Calculated properties

| Formula | Space group | Method | Result |
|---|---|---|---|
| C21H15FO2S | P21 | r2SCAN+rVV10 | average C Bader charge 0.03 e; average H Bader charge 0.07 e; average O Bader charge -1.24 e; average S Bader charge 1.38 e; average F Bader charge -0.70 e |
| Pu2O3 | Ia-3 | r2SCAN+U | average Pu Bader charge 2.06 e; average O Bader charge -1.37 e |